At the SevenNet-0 (machine-learned potential) level, Br₆In₂NaY [R3] shows a softest optical mode frequency at q = 0 (negative if unstable) of 21.06 cm-1.

According to MACE-MPA-0 (machine-learned potential), As₂GaInMg₄N₈ [Pm] has a softest optical mode frequency at q = 0 (negative if unstable) of 100.4 cm-1.

According to HSE, Ge₂La₂NbTi [P4̄m2] (+1% biaxial strain in the (001) plane) has a softest optical mode frequency at q = 0 (negative if unstable) of 81.19 cm-1.

According to HSE, magnesium fluorotitanate [R3̄] has a softest optical mode frequency at q = 0 (negative if unstable) of 28.07 cm-1.